r2SCAN gives the (311) facet of WSc2B6 (#55) a WF of 4.2 eV.
r2SCAN gives Pt4Mn6NiMg4Sr5O30 (#12) (remark: the magnetic order is undecided) a net magnetization of 0.1 μ_B/atom.